compound	case	method	remark	reaction barrier with respect to the adsorbed initial state [eV]	E(TS) − E(separated reactants) [eV]	E(TS) − E(adsorbed products) [eV]	overall barrier Eb (biggest climb from any state to a downstream state, up to and including desorption) [eV]
α-cristobalite SiO2(101) surface with 4.9 single silanol groups/nm²	reaction O-H* + B(OiPr)3 → O-B(OiPr)2* + iPrOH (first ligand exchange), simulation box cross-sectional area: 1.63 nm2	HSE06-D3(BJ)//r2SCAN+rVV10 with a ωB97M-V cluster correction	r2SCAN+rVV10 missed its lab check on barriers	1.06	0.03	1.27	1.06